crystal & space group & theory & CIELAB lightness & CIE a* & b* coordinate in CIELAB colour space & CIE 1976 a,b chroma \\
\hline
hexagonal InLaPt & P-62m & DFT (r2SCAN) & 77 & 1 & 5 & 5 \\
cubic AuHfNi$_{4}$ & F-43m & DFT (r2SCAN) & 83 & 0.00 & 16 & 16 \\